the gas-phase reaction LaCl2(NHtBu) → LaCl2 + NHtBu by a collision-limit estimate on ωB97M(2)//PBE0-D3(BJ) (remark: not checked against measurements) → log10 of an upper bound on the high-pressure rate constant in s⁻¹ (200 °C) -24.8, log10 of an upper bound on the high-pressure rate constant in s⁻¹ (300 °C) -17.1, log10 of an upper bound on the high-pressure rate constant in s⁻¹ (400 °C) -11.7